TiO2(B) (C2/m); DFT (PBE); shortest distance between two atoms 1.777 Å
ordered Hg₀.₂₅Zn₀.₇₅Te₀.₅Se₀.₅ (Cm); PET-MAD-S 1.6 (machine-learned potential); volume 27.2 Å³/atom